DFT results

Crystal & Space group & Functional & Result \\
\hline
AlBPSb & #156 & DFT (PBEsol) & density 4.090 g cm⁻³; mean nearest-neighbour distance 2.155 Å; a-axis length 3.753 Å; c lattice constant 6.343 Å; mean distance between the aluminum site and the 3 closest atoms 2.339 Å \\
hafnium tungsten aluminum carbide Hf3WAl2C2 & #156 & DFT (r2SCAN) & lowest zone-centre optic mode frequency (negative when imaginary) 58.47 cm⁻¹ \\